Computed values

Q: What does r²SCAN give for Fe2Ni5Cu (I4/mmm)?
A: The plasma frequency ω_p is 6.52 eV, the RMS Fermi velocity is 6.25 ×10⁵ m/s, the product of resistivity and mean free path is 9.63 ×10⁻¹⁶ Ω m², the ħω_p,min is 6.48 eV, the maximum plasma frequency is 6.58 eV and the ρ × λ (best axis) is 9.43 ×10⁻¹⁶ Ω m².

Task: estimate the r²SCAN result for Ca3CuAu intermetallic (#12).
Answer: plasma frequency ω_p 3.19 eV, RMS Fermi velocity 3.87 ×10⁵ m/s, product of resistivity and mean free path 21.1 ×10⁻¹⁶ Ω m², ħω_p,min 2.87 eV, maximum plasma frequency 3.39 eV and ρ × λ (best axis) 18.5 ×10⁻¹⁶ Ω m²

Task: estimate the r2SCAN+rVV10 result for the strontium platinum antimonide Sr2Pt2Sb (#71).
Answer: plasma frequency ω_p 3.61 eV, RMS Fermi velocity 8.41 ×10⁵ m/s, product of resistivity and mean free path 33.5 ×10⁻¹⁶ Ω m², ħω_p,min 0.87 eV, maximum plasma frequency 6.00 eV and ρ × λ (best axis) 12.5 ×10⁻¹⁶ Ω m²

Q: What does r²SCAN give for the sodium strontium platinum oxide NaSr3PtO6 (#167)?
A: The plasma frequency ω_p is 1.03 eV, the RMS Fermi velocity is 1.20 ×10⁵ m/s, the product of resistivity and mean free path is 59.7 ×10⁻¹⁶ Ω m², the ħω_p,min is 1.03 eV, the maximum plasma frequency is 1.04 eV and the ρ × λ (best axis) is 56.7 ×10⁻¹⁶ Ω m².

Q: What does r²SCAN give for BaPd4Ag8 intermetallic (#139)?
A: The plasma frequency ω_p is 4.78 eV, the RMS Fermi velocity is 7.70 ×10⁵ m/s, the product of resistivity and mean free path is 17.2 ×10⁻¹⁶ Ω m², the ħω_p,min is 4.69 eV, the maximum plasma frequency is 4.82 eV and the ρ × λ (best axis) is 17.1 ×10⁻¹⁶ Ω m².

Task: estimate the r²SCAN result for Ti4Pd5Zn intermetallic (#123).
Answer: plasma frequency ω_p 4.09 eV, RMS Fermi velocity 3.71 ×10⁵ m/s, product of resistivity and mean free path 11.8 ×10⁻¹⁶ Ω m², ħω_p,min 3.81 eV, maximum plasma frequency 4.23 eV and ρ × λ (best axis) 11.0 ×10⁻¹⁶ Ω m²

Task: estimate the r²SCAN result for PtCu2Al6 intermetallic (#71).
Answer: plasma frequency ω_p 7.28 eV, RMS Fermi velocity 10.3 ×10⁵ m/s, product of resistivity and mean free path 9.92 ×10⁻¹⁶ Ω m², ħω_p,min 6.99 eV, maximum plasma frequency 7.64 eV and ρ × λ (best axis) 8.92 ×10⁻¹⁶ Ω m²

Task: estimate the r²SCAN result for MgGaAlGe (Pm).
Answer: plasma frequency ω_p 6.83 eV, RMS Fermi velocity 10.9 ×10⁵ m/s, product of resistivity and mean free path 12.3 ×10⁻¹⁶ Ω m², ħω_p,min 4.55 eV, maximum plasma frequency 9.34 eV and ρ × λ (best axis) 7.44 ×10⁻¹⁶ Ω m²

Task: estimate the r²SCAN result for CoNi2Pd (P4/mmm).
Answer: plasma frequency ω_p 6.63 eV, RMS Fermi velocity 4.72 ×10⁵ m/s, product of resistivity and mean free path 6.49 ×10⁻¹⁶ Ω m², ħω_p,min 6.07 eV, maximum plasma frequency 6.89 eV and ρ × λ (best axis) 5.64 ×10⁻¹⁶ Ω m²

Q: What does r²SCAN give for La4Cu2Au5 intermetallic (#10)?
A: The plasma frequency ω_p is 3.49 eV, the RMS Fermi velocity is 3.92 ×10⁵ m/s, the product of resistivity and mean free path is 17.2 ×10⁻¹⁶ Ω m², the ħω_p,min is 3.11 eV, the maximum plasma frequency is 3.93 eV and the ρ × λ (best axis) is 14.3 ×10⁻¹⁶ Ω m².

Task: estimate the r²SCAN result for the manganese palladium nitride Mn2PdN (#166).
Answer: plasma frequency ω_p 2.60 eV, RMS Fermi velocity 3.46 ×10⁵ m/s, product of resistivity and mean free path 28.1 ×10⁻¹⁶ Ω m², ħω_p,min 2.16 eV, maximum plasma frequency 2.80 eV and ρ × λ (best axis) 25.5 ×10⁻¹⁶ Ω m²

Task: estimate the r²SCAN result for VPd3 intermetallic (#139).
Answer: plasma frequency ω_p 3.25 eV, RMS Fermi velocity 2.40 ×10⁵ m/s, product of resistivity and mean free path 13.1 ×10⁻¹⁶ Ω m², ħω_p,min 2.37 eV, maximum plasma frequency 3.61 eV and ρ × λ (best axis) 10.8 ×10⁻¹⁶ Ω m²

Task: estimate the r²SCAN result for Sc8FeAg2 intermetallic (#12).
Answer: plasma frequency ω_p 0.91 eV, RMS Fermi velocity 1.37 ×10⁵ m/s, product of resistivity and mean free path 88.3 ×10⁻¹⁶ Ω m², ħω_p,min 0.82 eV, maximum plasma frequency 0.99 eV and ρ × λ (best axis) 78.1 ×10⁻¹⁶ Ω m²

Q: What does r²SCAN give for Pd4Pt3Au2 (C2/m)?
A: The plasma frequency ω_p is 5.18 eV, the RMS Fermi velocity is 3.63 ×10⁵ m/s, the product of resistivity and mean free path is 8.13 ×10⁻¹⁶ Ω m², the ħω_p,min is 4.27 eV, the maximum plasma frequency is 6.07 eV and the ρ × λ (best axis) is 5.74 ×10⁻¹⁶ Ω m².

Task: estimate the r²SCAN result for MgTiRh2 intermetallic (#225).
Answer: plasma frequency ω_p 2.30 eV, RMS Fermi velocity 4.80 ×10⁵ m/s and product of resistivity and mean free path 47.0 ×10⁻¹⁶ Ω m²

Q: What does r²SCAN give for BaAuZn (P-6m2)?
A: The plasma frequency ω_p is 4.81 eV, the RMS Fermi velocity is 6.20 ×10⁵ m/s, the product of resistivity and mean free path is 14.7 ×10⁻¹⁶ Ω m², the ħω_p,min is 3.95 eV, the maximum plasma frequency is 5.18 eV and the ρ × λ (best axis) is 14.2 ×10⁻¹⁶ Ω m².

Q: What does r²SCAN give for Ba2Zn17 (R-3m)?
A: The plasma frequency ω_p is 3.59 eV, the RMS Fermi velocity is 5.12 ×10⁵ m/s, the product of resistivity and mean free path is 21.4 ×10⁻¹⁶ Ω m², the ħω_p,min is 3.57 eV, the maximum plasma frequency is 3.62 eV and the ρ × λ (best axis) is 20.8 ×10⁻¹⁶ Ω m².

Task: estimate the r²SCAN result for TiCu4ZnAl2 intermetallic (#123).
Answer: plasma frequency ω_p 4.86 eV, RMS Fermi velocity 5.49 ×10⁵ m/s, product of resistivity and mean free path 12.6 ×10⁻¹⁶ Ω m², ħω_p,min 4.14 eV, maximum plasma frequency 5.18 eV and ρ × λ (best axis) 11.5 ×10⁻¹⁶ Ω m²

Q: What does r²SCAN give for the barium palladium phosphide BaPd4P2 (#136)?
A: The plasma frequency ω_p is 3.78 eV, the RMS Fermi velocity is 4.45 ×10⁵ m/s, the product of resistivity and mean free path is 16.4 ×10⁻¹⁶ Ω m², the ħω_p,min is 3.46 eV, the maximum plasma frequency is 4.34 eV and the ρ × λ (best axis) is 14.8 ×10⁻¹⁶ Ω m².

Task: estimate the r²SCAN result for NbRh intermetallic (#10).
Answer: plasma frequency ω_p 5.40 eV, RMS Fermi velocity 4.27 ×10⁵ m/s, product of resistivity and mean free path 7.86 ×10⁻¹⁶ Ω m², ħω_p,min 4.09 eV, maximum plasma frequency 6.07 eV and ρ × λ (best axis) 6.60 ×10⁻¹⁶ Ω m²

Task: estimate the r²SCAN result for BaCaPd2 intermetallic (#38).
Answer: plasma frequency ω_p 1.61 eV, RMS Fermi velocity 3.94 ×10⁵ m/s, product of resistivity and mean free path 82.8 ×10⁻¹⁶ Ω m², ħω_p,min 1.17 eV, maximum plasma frequency 2.17 eV and ρ × λ (best axis) 47.5 ×10⁻¹⁶ Ω m²

Task: estimate the r²SCAN result for copper gallium oxide (#122).
Answer: plasma frequency ω_p 0.61 eV, RMS Fermi velocity 1.01 ×10⁵ m/s, product of resistivity and mean free path 177 ×10⁻¹⁶ Ω m², ħω_p,min 0.53 eV, maximum plasma frequency 0.65 eV and ρ × λ (best axis) 164 ×10⁻¹⁶ Ω m²

Task: estimate the r²SCAN result for the rhodium hafnium nitride RhHf2N2 (#139).
Answer: plasma frequency ω_p 5.30 eV, RMS Fermi velocity 7.15 ×10⁵ m/s, product of resistivity and mean free path 13.1 ×10⁻¹⁶ Ω m², ħω_p,min 2.27 eV, maximum plasma frequency 6.30 eV and ρ × λ (best axis) 9.34 ×10⁻¹⁶ Ω m²

Q: What does r²SCAN give for Pd4AgZn5 intermetallic (#123)?
A: The plasma frequency ω_p is 6.98 eV, the RMS Fermi velocity is 10.4 ×10⁵ m/s, the product of resistivity and mean free path is 11.3 ×10⁻¹⁶ Ω m², the ħω_p,min is 6.24 eV, the maximum plasma frequency is 8.27 eV and the ρ × λ (best axis) is 9.19 ×10⁻¹⁶ Ω m².

Q: What does r²SCAN give for CaIr6Ga12 intermetallic (#166)?
A: The plasma frequency ω_p is 3.48 eV, the RMS Fermi velocity is 5.08 ×10⁵ m/s, the product of resistivity and mean free path is 22.7 ×10⁻¹⁶ Ω m², the ħω_p,min is 3.08 eV, the maximum plasma frequency is 3.67 eV and the ρ × λ (best axis) is 21.6 ×10⁻¹⁶ Ω m².

Measurements on Cu (Fm-3m) find a plasma energy of 9.3 eV (bulk, Drude parameter).
Q: What does r²SCAN give for hcp copper?
A: The plasma frequency ω_p is 8.99 eV, the RMS Fermi velocity is 10.6 ×10⁵ m/s, the product of resistivity and mean free path is 6.60 ×10⁻¹⁶ Ω m², the ħω_p,min is 8.86 eV, the maximum plasma frequency is 9.23 eV and the ρ × λ (best axis) is 6.57 ×10⁻¹⁶ Ω m².

Q: What does r²SCAN give for ZrAuZn intermetallic (#189)?
A: The plasma frequency ω_p is 2.75 eV, the RMS Fermi velocity is 3.99 ×10⁵ m/s, the product of resistivity and mean free path is 26.7 ×10⁻¹⁶ Ω m², the ħω_p,min is 0.84 eV, the maximum plasma frequency is 4.61 eV and the ρ × λ (best axis) is 9.77 ×10⁻¹⁶ Ω m².

Q: What does r²SCAN give for Mg8Rh2Pt intermetallic (#12)?
A: The plasma frequency ω_p is 4.83 eV, the RMS Fermi velocity is 6.98 ×10⁵ m/s, the product of resistivity and mean free path is 15.3 ×10⁻¹⁶ Ω m², the ħω_p,min is 4.60 eV, the maximum plasma frequency is 4.97 eV and the ρ × λ (best axis) is 14.7 ×10⁻¹⁶ Ω m².

Task: estimate the r²SCAN result for Sr5MgIn4 (P4/mmm).
Answer: plasma frequency ω_p 4.54 eV, RMS Fermi velocity 6.91 ×10⁵ m/s, product of resistivity and mean free path 17.3 ×10⁻¹⁶ Ω m², ħω_p,min 3.63 eV, maximum plasma frequency 4.94 eV and ρ × λ (best axis) 15.1 ×10⁻¹⁶ Ω m²

Task: estimate the r²SCAN result for tetragonal Nb5Ge3.
Answer: plasma frequency ω_p 3.61 eV, RMS Fermi velocity 4.51 ×10⁵ m/s, product of resistivity and mean free path 17.9 ×10⁻¹⁶ Ω m², ħω_p,min 3.49 eV, maximum plasma frequency 3.67 eV and ρ × λ (best axis) 17.4 ×10⁻¹⁶ Ω m²

Q: What does r2SCAN+U give for AgMn4O8 (C2/m)?
A: The plasma frequency ω_p is 1.49 eV, the RMS Fermi velocity is 2.38 ×10⁵ m/s, the product of resistivity and mean free path is 54.1 ×10⁻¹⁶ Ω m², the ħω_p,min is 0.98 eV, the maximum plasma frequency is 2.17 eV and the ρ × λ (best axis) is 27.6 ×10⁻¹⁶ Ω m².

Task: estimate the r²SCAN result for ZrTaAl2 intermetallic (#62).
Answer: plasma frequency ω_p 3.13 eV, RMS Fermi velocity 4.18 ×10⁵ m/s, product of resistivity and mean free path 22.0 ×10⁻¹⁶ Ω m², ħω_p,min 2.50 eV, maximum plasma frequency 4.08 eV and ρ × λ (best axis) 12.8 ×10⁻¹⁶ Ω m²